Calculated properties

r2SCAN meta-GGA predicts that Nb5Ge3 (P4mm) has a compression modulus of 169 GPa.

r2SCAN+rVV10 gives tetragonal K₂Zn₁₃Te₁₄ (P4̄m2, #115) a compression modulus of 46 GPa.

r2SCAN+rVV10 gives triclinic K₅Bi₅Te₄S₆ (P1̄, #2) a compression modulus of 36 GPa.

r2SCAN meta-GGA gives Sc4Co3Cd3 (P4/mmm) a compression modulus of 83 GPa.

r2SCAN meta-GGA predicts that orthorhombic HfSn₂ (Fddd, #70) has a compression modulus of 66 GPa.

r2SCAN+U+rVV10 gives triclinic Ca₂Ni₅O₁₂ (P1̄, #2) a compression modulus of 123 GPa.

r2SCAN meta-GGA predicts that orthorhombic WFePt₂ (Pmmn, #59) has a compression modulus of 267 GPa.

r2SCAN meta-GGA predicts that tetragonal Ti₂Al₅Si (P4̄m2, #115) has a compression modulus of 121 GPa.